Computed values

## CeCm$_{2}$O$_{6}$ (P$\bar{3}$m1)
r2SCAN results
energy of formation including the spin-orbit interaction: -3.290 eV atom⁻¹
total DOS at the Fermi energy calculated with SOC: 0.39 per eV per atom

## YOs$_{4}$P$_{12}$ (Im$\bar{3}$)
r2SCAN results
heat of formation: -0.66 eV atom⁻¹

## Rb$_{2}$Sn$_{2}$(NH$_{3}$) (P2$_{1}$/c)
r²SCAN+rVV10 shifted to the HSE06 gap results
refractive index at 589 nm for light polarized along b: 3.96
n(589 nm) at 31° from c: 4.04
refractive index at 589 nm for light polarized at 49° to a: 4.55

## Fr2MnCl6 (Fm-3m)
HSE06 results
highest Mn on-site moment magnitude within atom-centered spheres: 3.19 μ_B

## Cs$_{2}$LiTaSe$_{4}$ (Fddd)
r²SCAN+rVV10 results
NN Ta–Se separation: 2.40 Å
NN Li–Se separation: 2.56 Å
NN Cs–Se separation: 3.70 Å

## BaSr3Pt (I4mm)
r²SCAN+rVV10 results
reflectance (λ = 450 nm): 44 %
reflectance (λ = 550 nm): 55 %
reflectance (λ = 633 nm): 58 %
reflectance (λ = 650 nm): 59 %

## Au4ZnIn (P21/m)
r2SCAN results
per-atom electron population of the occupied Au(5d) states: 9.7
occupied Au 5d band centre relative to E$_{F}$: -4.72 eV
per-atom electron population of the occupied Zn(3d) states: 10
occupied Zn 3d band centre relative to E$_{F}$: -7.74 eV
per-atom electron population of the occupied In(5s) states: 1.4
occupied In 5s band centre relative to E$_{F}$: -5.95 eV

## C$_{8}$H$_{6}$AgF$_{6}$N$_{4}$P (Fdd2)
r²SCAN+rVV10 shifted to the HSE06 gap results
direct absorption edge (α = 1 μm⁻¹): 3.76 eV
calculated offset of the absorption onset above the band gap: 0.02 eV
direct absorption edge (α = 10 μm⁻¹): 4.15 eV
optical absorption coefficient for vertical transitions at a wavelength of 589 nm: 0.00 per μm
limiting efficiency of a 0.5-micrometre-thick solar cell based on the direct absorption spectrum: 0.4 %

## CaPdAgSn (F$\bar{4}$3m)
r2SCAN results
400–700 nm absorption cross section per volume of a sphere in water in the small-particle limit: 27 μm²/μm³
700–1350 nm absorption cross section per volume of a sphere in water in the small-particle limit: 8.3 μm²/μm³

## Ag$_{3}$PtF$_{7}$ (Cm)
r2SCAN results
per-atom electron population of the occupied Ag(4d) states: 9.9
occupied Ag 4d band centre relative to the VBM: -1.36 eV
per-atom electron population of the occupied Pt(5d) states: 7.4
occupied Pt 5d band centre relative to the VBM: -4.15 eV
per-atom electron population of the occupied F(2p) states: 5.6
occupied F 2p band centre relative to the VBM: -4.46 eV

## CaSmCuO3Cl (P4/nmm)
HSE06 results
remark: 4f levels left out
calculated band gap: 2.75 eV

## Sc3CuC4 (Immm)
r2SCAN results
ρλ product along the least favorable axis: 31.2 ×10⁻¹⁶ Ω m²

## aluminum telluride (Cc)
r²SCAN+rVV10 results
C$_{46}$: 0.0 GPa

## ZnSbF$_{5}$ (C2/c)
r²SCAN + spin-orbit coupling results
spin splitting of the valence band: 0.00 meV
valence-band spin-splitting coefficient α: 0.00 eV Å
conduction band spin-splitting energy: 0.00 meV
spin-splitting coefficient α$_{CB}$: 0.00 eV Å

## CoCu (R$\bar{3}$m)
r2SCAN results
reflectance (λ = 450 nm): 60 %
reflectance (λ = 550 nm): 67 %
reflectance (λ = 633 nm): 68 %
reflectance (λ = 650 nm): 69 %

## PaCaCs2Se4 (P2/m, No. 10)
HSE06 results
calculated band gap: 2.08 eV